Calculated properties

With r2SCAN, we obtain for cubic IrSi2 (Fm-3m, No. 225) a bulk modulus B0 of 199 GPa.

Calculations on triclinic Co2NiCu4 (P1, No. 1) with EAM (force field) yield a bulk modulus B0 of 131 GPa.